Simulation summary

Formula; Symmetry; System; Theory; Remark; Result
cassiterite (SnO2); -; substitutional Co on the Sn site (Co_{Sn}), total magnetization (μB): 3 for q = 0, 4 for q = -1, metastable minimum for q = 0; HSE06 + one-dimensional multiphonon theory; "a lower electronic state was found; from an extrapolated curve; other routes probably dominate; such values missed their lab check badly, and real capture can be far faster"; "direct multiphonon capture cross-section at 300 K (hole capture at charge -1) 1.1e-17 cm²; direct multiphonon capture cross-section at 150 K (hole capture at charge -1) 2.3e-17 cm²; direct multiphonon capture cross-section at 450 K (hole capture at charge -1) 6.6e-18 cm²; direct multiphonon capture coefficient at 300 K (hole capture at charge -1) 1.1e-10 cm³/s; activation energy of the capture cross-section near 300 K (hole capture at charge -1) -0.03 eV"
α-cristobalite SiO2(101) with 4.9 single silanols per nm²; -; "band of the O-H stretch of weakly hydrogen-bonded OH bonded to Si (the lower in wavenumber of 2 such; one mode per cell) at the reacting site after the step O-Ru(C5H5)* + HCOOH → O-Ru(O2CH)* + CpH (earlier: RuCp2 binds at O-H and loses Cp as CpH), 1.6 nm² cell"; r2SCAN+rVV10; the product may have lower forms; "mean length of the stretching bonds 0.968 Å; Cartesian force constant between the bond's two atoms (along the bond) 47.1 eV/Å²; hydrogen-bond length from H to O 2.23 Å"
Ru_Ti substitutional defect at the (113) twin boundary in C54-type TiSi2; -; one solute atom per 0.72 nm², Miller indices for the setting with short a, intermediate b and long c; RPBE; not checked against measurements; segregation energy from a substitutional site in bulk TiSi2 (negative if bound) (most stable site) -1.01 eV
clean Ir(111); -; "surface Ir atom (bonded to 9 Ir, and to C of the adsorbate; 0.1 Å above the adsorbate-free surface's top heavy atom; one of 3 alike) beside intact adsorbed HfCp(NMe2)3, θ = 0.98 nm⁻²"; r2SCAN+rVV10; partly dissociated, with a bond stretched by over 18%; "shortest bond length Ir-Ir 2.69 Å; longest bond length Ir-Ir 2.81 Å; bond length Ir-C (to the adsorbate) 2.20 Å"
wurtzite ZnO; P6_3mc, hexagonal; S diffusing interstitially, path: the lowest for long-range travel within one plane, charge +2; PBEsol; "a rival form or path lies close; not checked against measurements"; "lowest principal value of the saddle's elastic dipole less the ground state's orientation average (positive if it expands the crystal) -8.1 eV; middle principal value of the saddle's elastic dipole less the ground state's orientation average (positive if it expands the crystal) -5.4 eV; highest principal value of the saddle's elastic dipole less the ground state's orientation average (positive if it expands the crystal) -2.4 eV"
gallium zinc oxide (amorphous, 1 Ga per 2 Zn); -; O atom (neighbours Ga at 1.83 Å (which has 4 O), Zn at 1.92 Å (4 O), Zn at 1.98 Å (5 O), Zn at 2.47 Å (5 O)), melt-quench model no. 4, without defects, 1 eV smearing, energy calibration from the experimental ZnO peak position; r2SCAN with a full core hole; "such values missed their lab check; a learned potential made the glass"; "onset of the O K-edge absorption (where the cross-section reaches 0.25 Mb) 532.40 eV; centroid of the O K-edge absorption (over 528 to 548 eV) 538.74 eV; peak energy of the O K-edge absorption (1st of 3 peaks) 535.4 eV; peak energy of the O K-edge absorption (2nd of 3 peaks) 537.5 eV; peak energy of the O K-edge absorption (3rd of 3 peaks) 544.8 eV"
HfSiO4; I41/amd; Si on Hf's site next to Si on Hf's site, charge -1, spin 1/2, about C1 symmetry, nucleus: O with 2 Si at 1.68 to 1.79 Å and 1 Hf at 2.27 Å, 1.79 Å from the atom with the most spin; r2SCAN on HSE06 geometries; "this charge is never the stable one; in a test radical the isotropic part was over 25% off the all-electron value"; "isotropic ¹⁷O hyperfine coupling a -35.3 MHz; axial ¹⁷O hyperfine coupling b (A∥ = a + 2b) -8.53 MHz"
monoclinic HfO2; P21/c; La on Hf's site next to Zr on Hf's site, net spin 2 μB at charge +1 and 1 μB at charge 0; HSE06; "from an extrapolated curve; such barriers missed their lab check, and real ones can be far lower"; classical capture barrier from the configuration-coordinate curves (electron capture at charge +1) 2.49 eV
amorphous Ga2O3 (a-Ga2O3); -; "O atom (of a hydroxyl; neighbours Ga at 1.86 Å (which has 4 O), Ga at 1.91 Å (5 O); H at 0.991 Å; 0.99 Å from the defect) at interstitial H (charge -1; as a hydroxyl; nearest metals Ga at 2.5 Å, Ga at 2.5 Å, Ga at 2.7 Å, Ga at 3.2 Å and Ga at 3.2 Å)"; LAK on r2SCAN geometries; "such values missed their lab check; a learned potential made the glass; metals trap two of the electrons"; "quadrupole coupling C_Q of ¹⁷O 6.89 MHz; field-gradient asymmetry η 0.85"
gallium zinc oxide (amorphous, 5 Ga per 1 Zn); -; "Ga atom (with a share of the trapped electrons; neighbours O at 1.88, 1.95, 2.03 and 2.09 Å; nearest metal Ga at 2.41 Å; 2.56 Å from the defect) at interstitial H (charge -1; as a hydroxyl; nearest metals Ga at 2.4 Å, Ga at 2.6 Å, Ga at 2.7 Å, Zn at 3.0 Å and Ga at 3.2 Å)"; LAK on r2SCAN geometries; "such values missed their lab check; a learned potential made the glass; metals trap two of the electrons"; "quadrupole coupling C_Q of ⁷¹Ga -33.7 MHz; field-gradient asymmetry η 0.18"
F-covered Cu(100) at a coverage of 1.0 F atoms/nm², starting from the clean surface; -; reaction 1/2 F2(g) → F(surface), cell area 1.01 nm²; r2SCAN+rVV10; this method missed its lab check; mean reaction energy (from zero up to this coverage) -3.31 eV
gas-phase silylation Cu(dmap)2 + SiH2Cl2 → Cu(SiHCl2)(dmap) + Hdmap; -; Hdmap: 1-dimethylamino-2-propanol, dmap: 1-dimethylamino-2-propoxide; ωB97X-D3(BJ); -; "reaction entropy at 298 K and 1 bar 39.1 J/(mol K); zero-point contribution to the reaction enthalpy 6.4 kJ/mol"
As vacancy with added H near the interface of Al2O3 on cation-terminated In0.5Ga0.5As(001); -; 7.9 Å deep in In0.5Ga0.5As, from interface 1 at its cation-terminated top (001) face bordering Al2O3; r2SCAN; "one site in one model; not checked against measurements"; "binding energy (positive if bound) relative to a free H atom (charge +1 before and after) 2.03 eV; binding energy (positive if bound) relative to a free H atom (charge 0 before and after) 2.88 eV; binding energy (positive if bound) relative to a free H atom (Fermi level at the VBM of In0.5Ga0.5As) 2.39 eV; binding energy (positive if bound) relative to a free H atom (Fermi level at mid-gap of In0.5Ga0.5As) 2.48 eV; binding energy (positive if bound) relative to a free H atom (Fermi level at the CBM of In0.5Ga0.5As) 2.58 eV"
the gas-phase protolysis NbH3Cp2 + HCOOH → NbH3(HCOO)Cp + CpH; -; -; transition-state theory with Eckart tunneling on PW6B95-D3(BJ)//ωB97X-D3(BJ); "the same calculation in ωB97M-V missed its lab check on rates; part of the path wasn't followed, so the barrier may be higher"; "log10 of the rate constant in cm³ molecule⁻¹ s⁻¹ (100 °C, high-pressure limit) -36.6; log10 of the rate constant in cm³ molecule⁻¹ s⁻¹ (200 °C, high-pressure limit) -31.8; log10 of the rate constant in cm³ molecule⁻¹ s⁻¹ (300 °C, high-pressure limit) -28.7; log10 of the rate constant in cm³ molecule⁻¹ s⁻¹ (400 °C, high-pressure limit) -26.4"
HfZrO4; Pc, monoclinic; pair made of substitutional Sc on the Hf site and H in an interstitial position (Sc_{Hf}–H_{i}), polar orthorhombic phase, Hf and Zr in alternate (001) planes, charge -2, atom: Hf with 1 H at 2.00 Å and 7 O at 2.07 to 2.43 Å, 2.0 Å from the defect; PBEsol ΔSCF on r2SCAN geometries; "such values missed their lab check, which had only other elements; the frozen core may make Hf's shifts 10 to 20% too large"; core-level Hf 4f binding-energy shift (relative to the perfect crystal) -0.43 eV
Ga on Si's site near the interface of amorphous SiO2 on amorphous InGaZnO4; -; 1.9 Å into the amorphous SiO2 from interface 1, at a site bonded to 4 O; r2SCAN; "one site in one model; shallow levels aren't counted"; "stable charge with the Fermi level at the VBM of amorphous InGaZnO4 0.00 e; stable charge with the Fermi level at the CBM of amorphous InGaZnO4 -1 e"
m-ZrO2; -; pair made of substitutional Mg on the Zr site and substitutional Ta on the Zr site (Mg_{Zr}–Ta_{Zr}), charge -2, spin 1/2, about C1 symmetry, nucleus: Zr with 7 O at 1.98 to 2.37 Å, 3.87 Å from the atom with the most spin; PBEsol on HSE06 geometries; -; net spin on the atom (in its Voronoi cell) 0.051 electrons
reaction CuI* + H* → Cu* + HI* on Al/Cu-terminated η2-CuAl(001) (axes b < c < a); -; -; r2SCAN+rVV10//rev-vdW-DF2; this method puts whole depositions too far uphill; reaction energy (each species adsorbed separately) 2.29 eV
transition state in the aqueous cleavage of the Si-H bond of SiH(CH3)2-H (a cluster model of hydrogen-rich SiC or SiCO) by HF2⁻; -; "3 further explicit waters, etchant at 1 mol/L, direct path with no adduct; at this point: Si-F forms, Si-H breaks and H transfer"; ωB97M-V/SMD//B3LYP-D4; -; "Si-H Wiberg bond order (bond to the leaving group) 0.27; intrinsic atomic orbital charge on the central Si 1.30 e; intrinsic atomic orbital charge on the leaving H -0.26 e; Si-F Wiberg bond order (forming bond) 0.42"
indium zinc oxide (amorphous, 5 In per 1 Zn); -; "Zn atom (bonded to 5 O; to 4 O without the defect; 2.80 Å from the defect) at interstitial H (charge -1; as a hydroxyl; nearest metals Zn at 2.5 Å, Zn at 2.6 Å, In at 2.7 Å, In at 2.7 Å and In at 2.8 Å)"; LAK on r2SCAN geometries; "such values missed their lab check; a learned potential made the glass; it may ionize in a larger cell; metals trap two of the electrons, and in HSE06 such forms are almost never as stable as charge +1"; quadrupole coupling C_Q of ⁶⁷Zn 19.2 MHz
decomposition of surface-bound CH3CH2I to surface-bound C2H5 and I on Ru(0001) with 9.8 coadsorbed O atoms per nm²; -; A = 1.02 nm²; harmonic transition-state theory on r2SCAN+rVV10//rev-vdW-DF2; "the same calculation in rev-vdW-DF2 missed its lab check on clean surfaces' barriers; a structure isn't fully relaxed; any barrier to entering the layer is left out"; log10 of the reaction probability per collision from the gas (300 °C, if the layer doesn't block it) 0.0
gallium zinc oxide (amorphous, 1 Ga per 1 Zn); -; "O atom (bonded to 2 Ga and 1 Zn; 2.72 Å from the defect) at an O vacancy holding one H (charge -1; as H on metal; the missing O was bonded to 2 Ga and 2 Zn; nearest metals Ga at 1.1 Å, Ga at 1.7 Å, Zn at 2.3 Å, Zn at 2.4 Å and Zn at 3.5 Å)"; LAK on r2SCAN geometries; "such values missed their lab check; a learned potential made the glass; metals trap two of the electrons"; quadrupole coupling C_Q of ¹⁷O 5.41 MHz
H-terminated Si(100)-(2×1) (one H per dimer atom); -; band of the C-H stretch of CH bonded to two C and Ru (4 modes per cell) at the reacting site after the step Si-H* + Ru(EtCp)(dmpd) → Si-Ru(EtCp)* + Hdmpd (dmpd = 2,4-dimethylpentadienyl), simulation cell of 1.2 nm²; PBEsol; "not checked against measurements; the product may have lower forms; rough, from few k-points"; infrared intensity (per cell, summed over both in-plane directions) 4.9 km/mol
B_i near the a-HfO2/a-InGaZn4O7 interface; -; 1.3 Å into the amorphous InGaZn4O7 from interface 2, bonded to 4 O at charge +3, Fermi level at the VBM of amorphous InGaZn4O7, against α-rhombohedral B; HISS; "one site in one model; includes a wider rearrangement of the stack; not converged with the cell's size; not checked against measurements"; formation energy (charge +3) -13.07 eV